## methylated amorphous SiO2 (a model of SiOCH), with 2.8 Si-CH3 and 1.4 OH per nm², bis(acetylacetonato)dicarbonylruthenium adsorbed on a full inhibitor layer of bis(dimethylamino)dimethylsilane (bound by SiMe2(NMe2)2 + H* → SiC4H12N* + C2H7N; 0.7 per nm²), 1.45 nm² cell
optB88-vdW//r2SCAN+rVV10 results
remark: not checked against measurements; one patch of a glass that a learned potential made; the slab may have a lower form
molecular ΔE_ads (negative for binding): -1.11 eV

## a-Al2O3 (7.2 OH/nm²), MoO2Br2 adsorbed on a full inhibitor layer of acetic acid (bound by AcOH + OH* → C2H3O2* + H2O; 5.4 per nm²), lateral cell area: 1.11 nm²
r2SCAN+rVV10 results
remark: not checked against measurements; one patch of a glass that a learned potential made; the reference layer relaxed to a lower form; the slab has a lower form
molecular ΔE_ads (negative for binding): -0.94 eV